Calculated properties

## MnFe4Ga (P-3m1), (12-32) surface
DFT-r2SCAN results
work function: 4.0 eV

## D019 WCo3 (P63/mmc), (20-21) surface
DFT-r2SCAN results
work function: 4.9 eV

## palladium diphosphide(100) surface (C2/c, No. 15)
DFT-r2SCAN results
work function: 5.2 eV

## Ti5Ga2C3(01-12) surface (R-3m, No. 166)
DFT-r2SCAN results
work function: 3.9 eV

## TaV5C4(11-1) surface (C2/m, No. 12)
DFT-r2SCAN results
work function: 3.6 eV

## Ru2TiGe(100) surface (Fm-3m, No. 225)
DFT-r2SCAN results
work function: 3.5 eV

## ordered Hf0.5Ti0.5N(10-14) surface (R-3m, No. 166)
DFT-r2SCAN results
work function: 2.4 eV

## CuZnTe2(100) surface (I-42d, No. 122)
r2SCAN+rVV10 results
work function: 5.5 eV

## YNiBC(110) surface (P4/nmm, No. 129), spin-unpolarized
DFT-PBEsol results
work function: 3.7 eV

## Ti4SiN3(10-12) surface (P6_3/mmc, No. 194)
DFT-PBEsol results
work function: 3.4 eV

## TiNiSi-type ScRuSi(201) surface
DFT-r2SCAN results
work function: 3.8 eV

## LaNiAs2(100) surface (P4/nmm, No. 129), spin-unpolarized
r2SCAN+rVV10 results
work function: 3.6 eV

## calcium tetraboride(100) surface (P4/mbm, No. 127)
DFT-r2SCAN results
work function: 3.6 eV

## ScMn2B(010) surface (Cmcm, No. 63)
DFT-r2SCAN results
work function: 3.5 eV

## Nb3N2(11-26) surface (R-3c, No. 167)
DFT-r2SCAN results
work function: 3.5 eV

## YMgCo2Ni2 (Imm2), (100) surface
DFT-r2SCAN results
work function: 3.7 eV

## Ti5SnSb2(101) surface (I4/mcm, No. 140)
DFT-r2SCAN results
work function: 4.0 eV

## Nd11Cu4In9(100) surface (Cmmm, No. 65)
DFT-r2SCAN results
work function: 3.5 eV

## RhAg8(301) surface (I4/mmm, No. 139)
DFT-r2SCAN results
work function: 4.5 eV

## V5Te4(40-1) surface (C2/m, No. 12)
DFT-r2SCAN results
work function: 4.1 eV

## Nb8Mn(210) surface (I4/mmm, No. 139)
DFT-r2SCAN results
work function: 3.9 eV

## Mn2Fe3 (C2/c), (112) surface
DFT-r2SCAN results
work function: 4.2 eV

## ZrMoN2(103) surface (Pnma, No. 62)
DFT-r2SCAN results
work function: 3.8 eV

## LaMg2Ni9 (R-3m), (11-26) surface
DFT-r2SCAN results
work function: 3.8 eV